Calculated properties

Formula	Symmetry	System	Functional	Remark	Result
Hg3ZnS4	Cm	(010) surface, 10.1 Å film	r2SCAN+rVV10	-	CBM depth below vacuum 4.72 eV
K2HgTe2	C2/m	(010) surface, 14.1 Å film	DFT-HSE06	-	calculated band gap 2.45 eV
Hg₃Cd₄SeTe₆	P1	As_{Te} (site 3 of 6), 1 in every 12 substituted	N12	-	calculated gap between the highest occupied and lowest unoccupied levels 0.000 eV
TaSiGe₂	P-4m2	-	DFT-PBEsol	-	density of states within about 0.4 eV of the Fermi energy 0.729 states/eV per atom
Hf4SnC2Bi	P-6m2	neutral Bi-on-Hf antisite (site 1 of 2), 32-atom cell, from the pure elements	DFT-HSE06	doubtful: it includes the strain energy of another functional's geometry	ΔEf 5.18 eV
Mn3Co3Si2	R3m	(11-20) surface, 3.9 Å film	DFT-r2SCAN	-	mean nearest-neighbour (NN) spacing 2.339 Å; film thickness t from the outermost nuclear positions 3.008 Å; minimum distance between any two atoms 2.240 Å
InAsS₄	I-4	P_{As}, 1 in every 5 substituted	DFT-HSE06	-	calculated widest band gap in the vicinity of the Fermi level 3.112 eV; calculated gap between the highest occupied and lowest unoccupied levels 3.112 eV
Fe3C-type Pt₃Si	-	As_{Si}, 1 in every 8 substituted	r2SCAN+rVV10+SOC	-	density of states within about 0.4 eV of the Fermi energy 0.321 states/eV per atom